compound & space group & theory & result \\
\hline
tetragonal La2MgCu3Ge4 & P-4m2, tetragonal & r2SCAN & La 5d projected DOS at the Fermi level (states/eV per La atom) 0.33; La 4f projected DOS at the Fermi level (states/eV per La atom) 0.087; Cu 3d projected DOS at the Fermi level (states/eV per Cu atom) 0.14; Ge 4s projected DOS at the Fermi level (states/eV per Ge atom) 0.027; Ge 4p projected DOS at the Fermi level (states/eV per Ge atom) 0.36 \\
orthorhombic EuRuB4 & Pbam, orthorhombic & r2SCAN & Eu 5d projected DOS at the Fermi level (states/eV per Eu atom) 0.11; Eu 4f projected DOS at the Fermi level (states/eV per Eu atom) 1.51; Ru 4d projected DOS at the Fermi level (states/eV per Ru atom) 0.54; B 2p projected DOS at the Fermi level (states/eV per B atom) 0.091 \\
orthorhombic YPtAl2 & Cmcm, orthorhombic & r2SCAN & Y 4d projected DOS at the Fermi level (states/eV per Y atom) 0.55; Pt 5d projected DOS at the Fermi level (states/eV per Pt atom) 0.13; Al 3p projected DOS at the Fermi level (states/eV per Al atom) 0.24 \\
orthorhombic SrCaPd2Ga4 & Amm2, orthorhombic & r2SCAN & Sr 4d projected DOS at the Fermi level (states/eV per Sr atom) 0.39; Ca 3d projected DOS at the Fermi level (states/eV per Ca atom) 0.33; Pd 4d projected DOS at the Fermi level (states/eV per Pd atom) 0.18; Ga 4s projected DOS at the Fermi level (states/eV per Ga atom) 0.071; Ga 4p projected DOS at the Fermi level (states/eV per Ga atom) 0.47 \\
orthorhombic LaHf2Sn & Cmcm, orthorhombic & r2SCAN & La 5d projected DOS at the Fermi level (states/eV per La atom) 0.72; La 4f projected DOS at the Fermi level (states/eV per La atom) 0.056; Hf 5d projected DOS at the Fermi level (states/eV per Hf atom) 0.47; Sn 5s projected DOS at the Fermi level (states/eV per Sn atom) 0.009; Sn 5p projected DOS at the Fermi level (states/eV per Sn atom) 0.29 \\
tetragonal Ca2Pt3AuGe4 & P-4m2, tetragonal & r2SCAN & Ca 3d projected DOS at the Fermi level (states/eV per Ca atom) 0.31; Pt 5d projected DOS at the Fermi level (states/eV per Pt atom) 0.26; Au 5d projected DOS at the Fermi level (states/eV per Au atom) 0.13; Ge 4s projected DOS at the Fermi level (states/eV per Ge atom) 0.043; Ge 4p projected DOS at the Fermi level (states/eV per Ge atom) 0.41 \\
monoclinic Y6C2AsS3 & C2/m, monoclinic & r2SCAN & Y 4d projected DOS at the Fermi level (states/eV per Y atom) 0.27; C 2p projected DOS at the Fermi level (states/eV per C atom) 0.050; As 4s projected DOS at the Fermi level (states/eV per As atom) 0.001; As 4p projected DOS at the Fermi level (states/eV per As atom) 0.063; S 3p projected DOS at the Fermi level (states/eV per S atom) 0.033 \\
orthorhombic La4SnGeN & Cmcm, orthorhombic & r2SCAN & N 2p projected DOS at the Fermi level (states/eV per N atom) 0.050 \\
tetragonal Ti2TaNi2Al5 & P4/mbm, tetragonal & r2SCAN & Ti 3d projected DOS at the Fermi level (states/eV per Ti atom) 1.37; Ta 5d projected DOS at the Fermi level (states/eV per Ta atom) 0.86; Ni 3d projected DOS at the Fermi level (states/eV per Ni atom) 0.58; Al 3p projected DOS at the Fermi level (states/eV per Al atom) 0.24 \\
monoclinic Ba3Ag2Al4 & C2/m, monoclinic & r2SCAN & Ba 5d projected DOS at the Fermi level (states/eV per Ba atom) 0.76; Ag 4d projected DOS at the Fermi level (states/eV per Ag atom) 0.063; Al 3p projected DOS at the Fermi level (states/eV per Al atom) 0.69 \\
orthorhombic Hf2MoZn2 & Cmmm, orthorhombic & r2SCAN & Hf 5d projected DOS at the Fermi level (states/eV per Hf atom) 0.82; Mo 4d projected DOS at the Fermi level (states/eV per Mo atom) 0.84; Zn 3d projected DOS at the Fermi level (states/eV per Zn atom) 0.016 \\
cubic Cu3Si (tricopper silicide) & Fm-3m, cubic & r2SCAN & Cu 3d projected DOS at the Fermi level (states/eV per Cu atom) 0.081; Si 3p projected DOS at the Fermi level (states/eV per Si atom) 0.37 \\
Y2Pt3AgGa4 & P-4m2 & r2SCAN & Y 4d projected DOS at the Fermi level (states/eV per Y atom) 0.81; Pt 5d projected DOS at the Fermi level (states/eV per Pt atom) 0.28; Ag 4d projected DOS at the Fermi level (states/eV per Ag atom) 0.096; Ga 4s projected DOS at the Fermi level (states/eV per Ga atom) 0.035; Ga 4p projected DOS at the Fermi level (states/eV per Ga atom) 0.45 \\
tetragonal Ca3MgGa2 & P4/mmm, tetragonal & r2SCAN & Ca 3d projected DOS at the Fermi level (states/eV per Ca atom) 0.44; Ga 4s projected DOS at the Fermi level (states/eV per Ga atom) 0.027; Ga 4p projected DOS at the Fermi level (states/eV per Ga atom) 0.58 \\
rhombohedral Mn3TiSe6 & R3, rhombohedral & r2SCAN & Mn 3d projected DOS at the Fermi level (states/eV per Mn atom) 0.22; Ti 3d projected DOS at the Fermi level (states/eV per Ti atom) 0.57; Se 4p projected DOS at the Fermi level (states/eV per Se atom) 0.36 \\
tetragonal Ca2Pt5P2 & P4/mmm, tetragonal & r2SCAN & Ca 3d projected DOS at the Fermi level (states/eV per Ca atom) 0.11; Pt 5d projected DOS at the Fermi level (states/eV per Pt atom) 0.27; P 3p projected DOS at the Fermi level (states/eV per P atom) 0.23 \\